Computed values

According to ωB97M-V//ωB97X-D3(BJ), cleavage of the InCl2–I bond in gas-phase InCl2I (remark: not checked against measurements) has a bond dissociation energy at 0 K of 2.56 eV.